Computed values

Within rVV10, Bi4SOSe2Cl4 (space group Cm) (+1.5% uniaxial strain along [001]) is found to have an atomic volume of 27.4 Å^3/atom.
cubic InN (+1.6% (001) biaxial strain, out-of-plane dimension fixed) was studied in GGA-PBEsol, where its E<sub>strained</sub> − E<sub>unstrained</sub> equals 6.206 meV/atom and its average in-plane stress (σ<sub>xx</sub> + σ<sub>yy</sub>)/2 (tensile > 0) equals 4.318 GPa.
L21 AlCo<sub>2</sub>Cr (-1% (001) biaxial strain) was studied in LDA, where its density of states within about 0.2 eV of the Fermi energy equals 1.074 states/eV per atom, its avg. Fermi velocity v<sub>F</sub> equals 1.186 10⁵ m/s, its spin polarization around the Fermi energy equals 95.86 % and its highest spin magnetic moment among all atomic sites equals 1.391 Bohr magnetons.
Zn<sub>6</sub>SeTe<sub>5</sub> (space group R3) was studied in GGA-PBEsol, where its atomic volume equals 26.9 Å^3/atom.
Within HISS, InCu<sub>4</sub>Lu (space group F-43m) is found to have a lowest ω<sub>opt</sub>(Γ) (< 0 if imaginary) of 110.8 1/cm.
SnHfO3 (space group R3m) was studied in LAK, where its theoretical energy band gap equals 3.30 eV.
Within r²SCAN, ordered CaSe<sub>0.8</sub>Te<sub>0.2</sub> (space group I4/m) (-2% (001) biaxial strain) is found to have an atomic volume of 26.5 Å^3/atom.
Within OFR2, MoRuSi<sub>4</sub>C<sub>6</sub> (space group P3m1) is found to have a formation energy from the elements of 0.09 eV/atom.